tetragonal Co9NbTaTi [P4mm, tetragonal] / MACE-MPA-0 (machine-learned potential) / elastic stiffness coefficient c44 140.7 GPa / ν (Hill average) 0.295 / isotropic aggregate VP 5.999 km s⁻¹ / transverse elastic wave velocity in the polycrystal 3.232 km s⁻¹ / Debye temperature from elastic wave velocities 469.0 K
orthorhombic NbTaSb2 [Imm2, orthorhombic] / DFT (PBE) / volume 21.7 Å³ per atom